DFT results

ωB97M-V/SMD//B3LYP-D4 run on Si-O bond breaking (Zr silicate cluster: Si(OH)3-OZr(OH)3, etchant: HF, solvent: water), 3 further explicit waters, etchant at 1 mol/L, associative path (remark: this method missed its lab check; the change with temperature is unreliable; the metal has fewer neighbors than in many solids, so may react far more easily than its film; the metal may hold too few waters; forms with a further bridge, which can be much lower, were left out) finished: Gibbs energy barrier at 80 °C (largest rise from the reactants or any minimum reached first) = 66.2 kJ/mol, log10 of the Eyring rate per bond in s⁻¹ (80 °C, 1 mol/L of etchant) = 3.1
ωB97M-V/SMD//B3LYP-D4 run on neutral Si–N hydrolysis of Si(NH2)(OH)2-NH2 (Si3N4 cluster model) in water, 3 further explicit waters, in pure water, associative path (remark: this method missed its lab check; the change with temperature is unreliable; ωB97M-V's Si-N barriers are far below those from measured etch rates) finished: Gibbs energy barrier at 80 °C (largest rise from the reactants or any minimum reached first) = 66.7 kJ/mol, log10 of the Eyring rate per bond in s⁻¹ (80 °C, in pure water) = 3.0, Gibbs energy barrier at 160 °C (largest rise from the reactants or any minimum reached first) = 81.1 kJ/mol, log10 of the Eyring rate per bond in s⁻¹ (160 °C, in pure water) = 3.2
ωB97M-V/SMD//B3LYP-D4 run on neutral Ge–O bond hydrolysis in Ge(OH)3–OGeH3 (GeO2 cluster model) in water, 3 further explicit waters, in pure water, associative path (remark: this method missed its lab check; the change with temperature is unreliable) finished: Gibbs energy barrier at 80 °C (largest rise from the reactants or any minimum reached first) = 77.6 kJ/mol, log10 of the Eyring rate per bond in s⁻¹ (80 °C, in pure water) = 1.4, Gibbs energy barrier at 160 °C (largest rise from the reactants or any minimum reached first) = 93.9 kJ/mol, log10 of the Eyring rate per bond in s⁻¹ (160 °C, in pure water) = 1.6
ωB97M-V/SMD//B3LYP-D4 run on aqueous cleavage of the Si-O bond of SiH3-OSiH3 (a cluster model of hydrogen silsesquioxane) by water (helped by H3PO4), 3 further explicit waters, etchant at 1 mol/L, direct path with no adduct (remark: this method missed its lab check; the change with temperature is unreliable) finished: Gibbs energy barrier at 80 °C (largest rise from the reactants or any minimum reached first) = 87.0 kJ/mol, log10 of the Eyring rate per bond in s⁻¹ (80 °C, 1 mol/L of etchant) = 0.0, Gibbs energy barrier at 160 °C (largest rise from the reactants or any minimum reached first) = 101.6 kJ/mol, log10 of the Eyring rate per bond in s⁻¹ (160 °C, 1 mol/L of etchant) = 0.7
ωB97M-V/SMD//B3LYP-D4 run on breaking of the Ge-O bond in a cluster model of GeO2, Ge(OH)3-OGeH3, on reaction with HF2⁻ in the aqueous phase, 3 further explicit waters, etchant at 1 mol/L, associative path (remark: this method missed its lab check; the change with temperature is unreliable) finished: Gibbs energy barrier at 80 °C (largest rise from the reactants or any minimum reached first) = 48.5 kJ/mol, log10 of the Eyring rate per bond in s⁻¹ (80 °C, 1 mol/L of etchant) = 5.7
ωB97M-V/SMD//B3LYP-D4 run on the aqueous cleavage of the B-O bond of B(OH)2-OSi(OH)3 (a cluster model of borosilicate glass) by water (helped by NH4⁺), 3 further explicit waters, etchant at 1 mol/L, associative path (remark: this method missed its lab check; the change with temperature is unreliable) finished: Gibbs energy barrier at 80 °C (largest rise from the reactants or any minimum reached first) = 78.6 kJ/mol, log10 of the Eyring rate per bond in s⁻¹ (80 °C, 1 mol/L of etchant) = 1.2
ωB97M-V/SMD//B3LYP-D4 run on breaking of the Si-Ge bond in a cluster model of SiGe, SiH(GeH3)2-GeH3, on reaction with HF2⁻ in the aqueous phase, 3 further explicit waters, etchant at 1 mol/L, associative path (remark: this method missed its lab check; the change with temperature is unreliable; rough, as its top isn't a saddle; ωB97M-V's barriers for Ge and SiGe are far above those from measured etch rates) finished: Gibbs energy barrier at 80 °C (largest rise from the reactants or any minimum reached first) = 98.8 kJ/mol, log10 of the Eyring rate per bond in s⁻¹ (80 °C, 1 mol/L of etchant) = -1.7
ωB97M-V/SMD//B3LYP-D4 run on the aqueous cleavage of the Si-Si bond of SiH2(OH)-Si(OH)3 (a cluster model of silicon) by OH⁻, 3 further explicit waters, etchant at 1 mol/L, associative path (remark: this method missed its lab check; the change with temperature is unreliable) finished: Gibbs energy barrier at 80 °C (largest rise from the reactants or any minimum reached first) = 45.1 kJ/mol, log10 of the Eyring rate per bond in s⁻¹ (80 °C, 1 mol/L of etchant) = 6.2
ωB97M-V/SMD//B3LYP-D4 run on aqueous cleavage of the Ge-Ge bond of GeH3-GeH3 (a cluster model of germanium) by F⁻, 3 further explicit waters, etchant at 1 mol/L, direct path with no adduct (remark: this method missed its lab check; the change with temperature is unreliable; ωB97M-V's barriers for Ge and SiGe are far above those from measured etch rates) finished: Gibbs energy barrier at 80 °C (largest rise from the reactants or any minimum reached first) = 161.3 kJ/mol, log10 of the Eyring rate per bond in s⁻¹ (80 °C, 1 mol/L of etchant) = -11.0
ωB97M-V/SMD//B3LYP-D4 run on aqueous cleavage of the B-O bond of [B(OH)3-OH]⁻ by H2O2 (keeping its O-O bond), 3 further explicit waters, etchant at 1 mol/L, dissociative path (remark: this method missed its lab check; the change with temperature is unreliable) finished: Gibbs energy barrier at 80 °C (largest rise from the reactants or any minimum reached first) = 58.7 kJ/mol, log10 of the Eyring rate per bond in s⁻¹ (80 °C, 1 mol/L of etchant) = 4.2
ωB97M-V/SMD//B3LYP-D4 run on ethylenediamine-assisted hydrolysis of the Ge–Si bond in Ge(SiH3)(OH)2-SiH3 (SiGe cluster model) in aqueous solution, 3 further explicit waters, etchant at 1 mol/L, associative path (remark: this method missed its lab check; the change with temperature is unreliable; ωB97M-V's barriers for Ge and SiGe are far above those from measured etch rates) finished: Gibbs energy barrier at 80 °C (largest rise from the reactants or any minimum reached first) = 105.0 kJ/mol, log10 of the Eyring rate per bond in s⁻¹ (80 °C, 1 mol/L of etchant) = -2.7
ωB97M-V/SMD//B3LYP-D4 run on aqueous cleavage of the Si-H bond of Si(OSiH3)3-H (a cluster model of silicon's native oxide) by HF with acetic acid, 3 further explicit waters, etchant at 1 mol/L, its parts already together, associative path (remark: this method missed its lab check; the change with temperature is unreliable) finished: Gibbs energy barrier at 80 °C (largest rise from the reactants or any minimum reached first) = 92.9 kJ/mol, log10 of the Eyring rate per bond in s⁻¹ (80 °C, 1 mol/L of preassociated etchant) = -0.9